DFT results

Task: estimate the MACE-MPA-0 (machine-learned potential) result for O substituting for N (next to 3 Hf and 3 Nb) in HfTaNb2N4 (space group P3m1) (1 in 16).
Answer: substitution energy -1.04 eV

Task: estimate the PBEsol result for carbon-site oxygen (site 1 of 3) in trigonal Zr3C2N (space group P-31m) (substituted fraction x = 1/12).
Answer: substitution energy -4.42 eV